First-principles data

* near-interfacial Si-site C in the SiO₂/4H-SiC(11̄00) system, a-SiO₂ side, 0.3 Å from interface 1, local coordination 1 C + 3 O: TASK (remark: one site in one model; shallow levels aren't counted; includes a wider rearrangement of the stack; involves a charge that breaks a bond of the interface's own) q(EF = E_VBM), 4H-SiC 0.00 e, equilibrium charge state at EF = EC in 4H-SiC -2 e